Computed values

With MACE-MPA-0+D3(BJ) (machine-learned potential), we obtain for BaSe2 (I4/mmm) (remark: without LO-TO splitting) a highest-frequency Γ mode without LO–TO splitting of 293 cm-1.
With r2SCAN+D3(BJ)-ATM, we obtain for ordered In<sub>0.25</sub>Ga<sub>0.25</sub>Al<sub>0.5</sub>N (I-4) (uniaxially strained by +1.2% along [100]) (remark: without LO-TO splitting) a highest-frequency Γ mode without LO–TO splitting of 723 cm-1.
With PET-OMat-S+D3(BJ) (machine-learned potential), we obtain for In<sub>3</sub>Ga<sub>2</sub>AlSb<sub>6</sub> (P3m1) (remark: without LO-TO splitting) a highest-frequency Γ mode without LO–TO splitting of 309 cm-1.
Calculations on HfTiC2 (P4/mmm) with PBEsol (remark: without LO-TO splitting) yield a highest-frequency Γ mode without LO–TO splitting of 655 cm-1.